1. wurtzite AlN [P63mc], O on N's site next to Zn on Al's site, charge +1, spin 1/2, about Cs symmetry, nucleus: N with 3 Al at 1.91 Å and 1 Zn at 2.13 Å, with the most spin: r2SCAN on HSE06 geometries ¹⁴N NQCC 4.08 MHz, integrated spin magnetization in the atom's Voronoi volume 0.413 electrons
2. wurtzite GaN [P63mc], Mn on Ga's site next to a vacancy of Ga, charge +1, spin 2, about C1 symmetry, nucleus: N with 3 Ga at 1.93 Å, 5.13 Å from the atom with the most spin: r2SCAN on HSE06 geometries (remark: a state with opposed spins is lower; the ground state is unsure) ¹⁴N NQCC 3.56 MHz, integrated spin magnetization in the atom's Voronoi volume 0.767 electrons